| Formula | Case | Theory | Remark | Result |
|---|---|---|---|---|
| Ir(cyclo[CH2CHCHCHCHCH])(EtCp) adsorbed on Ir(100) | - | rev-vdW-DF2 | this method missed its lab check; an adsorbate's ring lies on the surface, and has nearly left its metal | E_f [reference phases: Ir(s), CH4(g), H2(g)] 9.25 eV |
| AlCpCl adsorbed on Al/Ru-terminated RuAl(110) | - | r²SCAN+rVV10//rev-vdW-DF2 | the same calculation in rev-vdW-DF2 missed its lab check; an adsorbate's ring lies on the surface, and has nearly left its metal; some starts fell apart, so it may be short-lived; the slab's lower magnetic state isn't used | formation energy ΔE_f with respect to solid aluminum and gaseous CH4, HCl and H2 2.42 eV |
| MeCp adsorbed on Rh(100) | - | rev-vdW-DF2 | this method missed its lab check | energy of formation from CH4(g) and H2(g) 3.60 eV |
| CH3CC/NiAl(100) (Al-terminated) | - | optB88-vdW//rev-vdW-DF2 | the same calculation in rev-vdW-DF2 missed its lab check | energy of formation from CH4(g) and H2(g) 2.79 eV |
| interstitial O in amorphous InGaZnO4 of low density (4.75 g/cm³) | at a site where it rests at charge 0 as a peroxide ion, with O bonded to Ga at 1.90 Å, In at 2.28 Å, and O bonded to Zn at 2.15 Å, In at 2.25 Å, In at 2.26 Å, Fermi level at the conduction band minimum, against ½O2 | HISS | a learned potential made the glass; not checked against measurements, and a related check on crystals missed; a single hole may be bound too weakly; one site in one model; includes a lasting rearrangement of the glass; a lower form of another sort isn't counted | energy required to form the defect in charge state -1 -0.09 eV |
| CH2OH* on dmbd-precovered Ru(10-15) (1.2 dmbd/nm²) | 1.69 nm² cell, dmbd: 2,3-dimethylbutadiene | optB88-vdW//rev-vdW-DF2 | the same calculation in rev-vdW-DF2 missed its lab check on clean surfaces | reaction energy to form it from the gases CH4, H2O and H2 0.34 eV |
| CHCHCH adsorbed on Al-terminated Ni2Al3(10-11) | - | rev-vdW-DF2 | this method missed its lab check | energy of formation from CH4(g) and H2(g) 2.36 eV |
| COOH adsorbed on Mo(110) precovered with 7.1 CO per nm² | 1.12 nm² cell | rev-vdW-DF2 | this method missed its lab check on clean surfaces | reaction energy to form it from the gases H2O, CH4 and H2 0.65 eV; change in adsorption energy relative to the clean surface (positive = weaker binding) 0.09 eV |
| SiH3SiHSiH2 adsorbed on the Co/Si-terminated CoSi2(110) surface | - | optB88-vdW//rev-vdW-DF2 | the same calculation in rev-vdW-DF2 missed its lab check; some starts fell apart, so it may be short-lived | energy of formation from SiH4(g) and H2(g) -1.51 eV |
| interstitial copper near the Si4O5N2/Si(001) heterointerface | 0.0 Å into the Si from interface 2, bonded to 1 H + 1 N + 1 O + 2 Si at charge +1, Fermi level at the VBM of Si, against fcc Cu | HISS | one site in one model; a hybrid's energy for a metal is a doubtful reference; not checked against measurements | formation energy of the +1 charge state 0.68 eV |
| Ni(CH2CHCH2)Cp adsorbed on Ni/Si-terminated NiSi(111) precovered with 3.5 CH3 per nm² | 1.16 nm² cell | r²SCAN+rVV10//rev-vdW-DF2 | the same calculation in rev-vdW-DF2 missed its lab check on clean surfaces | ΔE_form vs. gas-phase CpNi(CH2CHCH2) -1.32 eV; change in adsorption energy relative to the clean surface (positive = weaker binding) 0.83 eV |
| interstitial hydrogen near the SiO2/Si(111) heterointerface | interface 2, 5.3 Å deep in a-SiO2, charge +1 with 1 O neighbours, charge -1 with 1 Si neighbours, Fermi energy at the silicon valence-band top, H2-molecule reservoir | r²SCAN | one site in one model; its depth differs with its charge; not checked against measurements | formation energy of the +1 charge state 1.22 eV |